DFT results

Q: What does r2SCAN with half a core hole give for an O atom (neighbours Ga at 1.88 Å (which has 4 O), Zn at 2.04 Å (4 O), In at 2.11 Å (5 O), Zn at 2.37 Å (4 O); 2.05 Å from the defect) at an O vacancy (charge +2; the missing O was bonded to 2 In and 2 Zn; nearest metals Zn at 2.1 Å, In at 2.3 Å, In at 2.4 Å, Zn at 2.6 Å and Ga at 3.2 Å) in amorphous InGaZnO4 (1 eV broadening, energy scale calibrated to ZnO's measured peak) (remark: not checked against measurements; a learned potential made the glass)?
A: The O K-edge absorption intensity at the top of peak 1 of 3 (as a cross section) is 1.17 Mb, the maximum cross-section σ_max of O K-edge absorption peak 2 of 3 is 0.89 Mb and the O K-edge XANES intensity at the top of peak 3 of 3 (as a cross section) is 0.82 Mb.